DFT results

Task: estimate the MACE-MPA-0 (machine-learned potential) result for CrPd<sub>4</sub> (I4/m) (remark: not the ground state).
Answer: ΔE<sub>f</sub> -0.05 eV per atom

Q: What does DFT (LDA) give for Ca<sub>3</sub>HgF<sub>8</sub> (Pm-3m) (remark: doubtful: it includes the strain energy of another functional's geometry)?
A: The ΔE<sub>f</sub> is -3.53 eV per atom.

Task: estimate the hybrid DFT (HSE06) result for Sr2Hf2ZrO8 (C2/m).
Answer: ΔE<sub>f</sub> -3.44 eV per atom

Q: What does PET-MAD-S 1.6 (machine-learned potential) give for Mg<sub>2</sub>Cd<sub>3</sub>SSe<sub>4</sub> (Imm2)?
A: The ΔE<sub>f</sub> is -1.06 eV per atom.

Q: What does MS0 give for MgZnO<sub>2</sub> (Pmc2<sub>1</sub>) (remark: doubtful: it includes the strain energy of another functional's geometry)?
A: The ΔE<sub>f</sub> is -2.18 eV per atom.

Q: What does BEEF-vdW give for Ta<sub>2</sub>Ti<sub>3</sub>VC<sub>3</sub> (P3m1)?
A: The ΔE<sub>f</sub> is -0.57 eV per atom.

Task: estimate the DFT (LDA) result for InAsO<sub>4</sub> (I4<sub>1</sub>/a).
Answer: ΔE<sub>f</sub> -1.69 eV per atom
In the lab, InAsO4 (phase not stated) shows a formation enthalpy of -233.8 kcal/mol (298 K).

Q: What does DFT (r2SCAN) give for TiWP (Pmmn) (remark: doubtful: it includes the strain energy of another functional's geometry)?
A: The ΔE<sub>f</sub> is -0.64 eV per atom.

Task: estimate the DFT (PBEsol) result for TaRu<sub>5</sub>Al<sub>4</sub> (P4/mmm).
Answer: ΔE<sub>f</sub> -0.63 eV per atom

Task: estimate the r2SCAN+D3(BJ) result for Y3Si2 (R-3m).
Answer: ΔE<sub>f</sub> -0.44 eV per atom

Q: What does DFT (PBEsol) give for Pd<sub>2</sub>AuSn<sub>2</sub> (P-3m1)?
A: The ΔE<sub>f</sub> is -0.42 eV per atom.

Task: estimate the DFT (PBEsol) result for RbCl<sub>2</sub> (C2/m).
Answer: ΔE<sub>f</sub> -1.41 eV per atom

Q: What does rev-vdW-DF2 give for SnZnS<sub>2</sub> (R3m)?
A: The ΔE<sub>f</sub> is -0.56 eV per atom.

Q: What does rev-vdW-DF2 give for Au2ZnGeTe4 (I-42m)?
A: The ΔE<sub>f</sub> is -0.11 eV per atom.

Q: What does SevenNet-0 (machine-learned potential) give for SrCaBiSbO<sub>6</sub> (R3)?
A: The ΔE<sub>f</sub> is -2.08 eV per atom.

Task: estimate the hybrid DFT (HSE06) result for BaLa<sub>2</sub>Fe (R3m).
Answer: ΔE<sub>f</sub> 0.56 eV per atom

Q: What does optB88-vdW give for RbCdYF<sub>6</sub> (P312)?
A: The ΔE<sub>f</sub> is -3.39 eV per atom.

Q: What does DFT (r2SCAN) give for TiC (P-6m2)?
A: The ΔE<sub>f</sub> is -0.32 eV per atom.
Measurements on TiC (NaCl type, Fm-3m) find a formation enthalpy of -185 kJ/mol, or -0.959 eV/atom (298 K).

Q: What does r2SCAN+D3(BJ) give for CsH<sub>2</sub>I (Pmmn)?
A: The ΔE<sub>f</sub> is -0.98 eV per atom.

Task: estimate the LAK result for Sr<sub>3</sub>Al<sub>2</sub>O<sub>6</sub> (I4/mmm) (remark: doubtful: it includes the strain energy of another functional's geometry).
Answer: ΔE<sub>f</sub> -3.20 eV per atom
Measurements on Sr3Al2O6 (Pa-3) find a formation enthalpy of -844.79 kcal/mol (298 K).

Task: estimate the DFT (r2SCAN) result for MgSnSe2 (R-3m).
Answer: ΔE<sub>f</sub> -0.87 eV per atom

Q: What does hybrid DFT (HSE06) give for VWRhPd (Pmmm)?
A: The ΔE<sub>f</sub> is -0.20 eV per atom.

Task: estimate the DFT (PBEsol) result for Mn2Ru4Al3In3 (I4/mmm).
Answer: ΔE<sub>f</sub> -0.13 eV per atom

Task: estimate the r2SCAN+rVV10 result for Mo<sub>4</sub>S<sub>3</sub>SeTe<sub>4</sub> (P3m1).
Answer: ΔE<sub>f</sub> -0.41 eV per atom